First-principles data

crystal & system & method & remark & result \\
\hline
missing O atom with N added, near the boundary of amorphous Al$_2$O$_3$ on amorphous InGaZnO$_4$ & within non-crystalline InGaZnO$_4$, 1.6 Å from interface no. 2 & TASK & one site in one model; the glass itself may hold the carrier; includes a wider rearrangement of the stack; an unsure charge correction; the same calculation in HSE06 missed its lab check & (+4/+3) charge transition level above the VBM of amorphous InGaZnO$_4$ 0.07 eV; (+3/0) charge transition level above the VBM of amorphous InGaZnO$_4$ 0.90 eV; (+3/-1) charge transition level above the VBM of amorphous InGaZnO$_4$ 0.88 eV \\
O_i point defect near the interface of a-SiO$_2$ on a-InGaZnO$_4$ & 2.9 Å into the amorphous InGaZnO4 from interface 2, bonded to 2 O + 1 Zn at charge +2, bonded to 1 In + 1 Si + 2 Zn at charge -2 & HISS & one site in one model; a metastable level in HSE06; includes a wider rearrangement of the stack; not converged with the cell's size; an unsure charge correction; its depth differs with its charge; the same calculation in HSE06 missed its lab check & (-1/-2) charge transition level above the VBM of amorphous InGaZnO$_4$ 1.95 eV \\